crystal, symmetry, system, theory, remark, result, observed
FeMoO4, I4_1md, -, r2SCAN+U, -, magnetisation with non-collinear order allowed 0.00 T; E_FM − E_min (minimum over collinear and non-collinear orders) 111 meV per magnetic atom, -
TiO2, Pn-3m, (110) face, r²SCAN, perhaps lowered by a distortion, surface energy γ 0.50 J/m², "TiO2 (rutile, P42/mnm): mean surface energy = 2.2 J/m² (calorimetry)"
Be4SiN4, Pmma, -, r²SCAN, -, enthalpy of formation -1.26 eV atom⁻¹, -
Mn2CoZn, P1, -, r²SCAN, -, ρ 7.38 g/cc; decomposition energy ΔE_d (compound minus competing phases) 139 meV/atom; atomization energy per atom 3.21 eV atom⁻¹; Fermi-level density of states 0.52 per eV per atom, -
V2CuSn, P-1, -, r²SCAN, -, enthalpy of formation -0.07 eV atom⁻¹, -
V3Si2O8, Pc, -, r2SCAN+U, -, cell volume per atom 10.1 A^3/atom, -
BaAl2Ge, Pnma, -, r²SCAN, -, net magnetic moment μ 0.00 Bohr magnetons per atom, -
Mg2Ta2O5, Im-3m, -, r²SCAN, -, enthalpy of formation -2.68 eV atom⁻¹, -